ordered Ba0.5Sr0.5RuTeO6 (No. 5); SevenNet-l3i5 (machine-learned potential); compression modulus 84 GPa